Calculated properties

compound & symmetry & functional & lead of parallel spins over the best other order [meV per magnetic atom] \\
\hline
Fe$_2$O$_5$P & I4$_1$md & r²SCAN & -85 \\